| compound | symmetry | system | functional | remark | result | experimental value |
|---|---|---|---|---|---|---|
| molybdenum diphosphide | Cmc21 | -0.5% uniaxial strain along [100] | PBEsol | - | density of states within about 0.2 eV of the Fermi level 0.163 states/eV per atom; energy relative to the unstrained cell 0.310 meV/atom; uniaxial stress, positive in tension -1.422 GPa | - |
| Zr4V2C3 | P31m | on the lattice of Nb4V2C3 | optB88-vdW | - | density of states within about 0.2 eV of the Fermi level 0.738 states/eV per atom | - |
| V2GaC | P63/mmc | +3% biaxial strain in the (0001) plane | r2SCAN | - | density of states within about 0.2 eV of the Fermi level 0.590 states/eV per atom; energy relative to the unstrained cell 20.55 meV/atom; mean in-plane stress, positive in tension 8.864 GPa | - |
| NiGaGe | P4/nmm | - | HSE06 | - | density of states within about 0.2 eV of the Fermi level 0.262 states/eV per atom | - |
| tin sesquisulfide | P-3m1 | - | LDA | - | density of states within about 0.2 eV of the Fermi level 0.408 states/eV per atom | - |
| VWP2 | P-3m1 | - | WC | - | density of states within about 0.2 eV of the Fermi level 0.458 states/eV per atom; mean Fermi velocity 4.031 10⁵ m/s | - |
| Ag3Sb | Pmmn | +0.75% biaxial strain in the (010) plane | HSE06 | - | density of states within about 0.2 eV of the Fermi level 0.140 states/eV per atom; energy relative to the unstrained cell 0.788 meV/atom; mean in-plane stress, positive in tension 0.753 GPa | - |
| Cu2AuIn2 | P3m1 | - | r2SCAN | - | density of states within about 0.2 eV of the Fermi level 0.248 states/eV per atom; Drude plasma energy (mean over directions) 6.875 eV; Drude plasma energy (in the basal plane) 7.378 eV; Drude plasma energy (along c) 5.739 eV; resistivity times mean free path, ρλ (mean over directions) 12.22 10⁻¹⁶ Ω m²; resistivity times mean free path, ρλ (in the basal plane) 10.97 10⁻¹⁶ Ω m² | - |
| Ti2MoNi | P4/mmm | - | OFR2 | - | density of states within about 0.2 eV of the Fermi level 0.905 states/eV per atom; mean Fermi velocity 3.048 10⁵ m/s | - |
| Zr2AgIn | P4/mmm | - | WC | - | density of states within about 0.2 eV of the Fermi level 0.779 states/eV per atom; mean Fermi velocity 3.678 10⁵ m/s | - |
| LaV2CoIr | Cmcm | - | r2SCAN+rVV10 | - | density of states within about 0.2 eV of the Fermi level 0.731 states/eV per atom | - |
| La2CdSi | Pmmm | - | optB88-vdW | - | density of states within about 0.2 eV of the Fermi level 0.787 states/eV per atom | - |
| InB3As2SbP | Pm | - | PBEsol | - | density of states within about 0.2 eV of the Fermi level 0.238 states/eV per atom | - |
| LaCuRhGe2 | I-4m2 | - | r2SCAN+rVV10 | - | density of states within about 0.2 eV of the Fermi level 0.658 states/eV per atom | - |
| LiO8 | C2 | -2.4% biaxial strain in the (001) plane, other dimensions held | HSE06 | doubtful: the k-mesh, or the interpolation on it, may be too coarse | density of states within about 0.2 eV of the Fermi level 0.181 states/eV per atom | - |
| TaRh2B4 | Immm | +1.5% uniaxial strain along [001] | HSE06 | - | density of states within about 0.2 eV of the Fermi level 0.175 states/eV per atom; energy relative to the unstrained cell 3.096 meV/atom; uniaxial stress, positive in tension 7.094 GPa | - |
| fcc gold | - | +1% uniaxial strain along [110] | revTPSS | - | density of states within about 0.2 eV of the Fermi level 0.285 states/eV per atom; mean Fermi velocity 13.47 10⁵ m/s; Drude plasma energy (mean over directions) 8.864 eV; resistivity times mean free path, ρλ (mean over directions) 8.553 10⁻¹⁶ Ω m² | unstrained Au (Fm-3m): plasma energy 9 eV (Drude, interband term separate) |
| Li3Tl | Fm-3m | -0.5% biaxial strain in the (111) plane | HSE06 | - | density of states within about 0.2 eV of the Fermi level 0.337 states/eV per atom; mean Fermi velocity 9.853 10⁵ m/s; energy relative to the unstrained cell 0.189 meV/atom; mean in-plane stress, positive in tension -0.316 GPa | - |
| ZrAsSe | Immm | - | HSE06 | - | density of states within about 0.2 eV of the Fermi level 0.122 states/eV per atom | - |
| ZrNb | Pm-3m | - | mBEEF | - | density of states within about 0.2 eV of the Fermi level 1.870 states/eV per atom; mean Fermi velocity 4.302 10⁵ m/s | - |
| CdZnSn2Bi4 | I-4 | at 4.5 GPa | HSE06 | - | density of states within about 0.2 eV of the Fermi level 0.018 states/eV per atom | - |
| MgRuPdIn | F-43m | -1.6% biaxial strain in the (111) plane | r2SCAN+D3(BJ) | - | density of states within about 0.2 eV of the Fermi level 0.376 states/eV per atom; mean Fermi velocity 6.197 10⁵ m/s; energy relative to the unstrained cell 8.158 meV/atom; mean in-plane stress, positive in tension -5.312 GPa | - |
| Ba3Al2Zn | P4/mmm | - | optB86b-vdW | - | density of states within about 0.2 eV of the Fermi level 0.846 states/eV per atom | - |
| Sr2IrGe | R3m | on the lattice of Sr2NiGe | OFR2 | - | density of states within about 0.2 eV of the Fermi level 0.830 states/eV per atom; mean Fermi velocity 3.920 10⁵ m/s | - |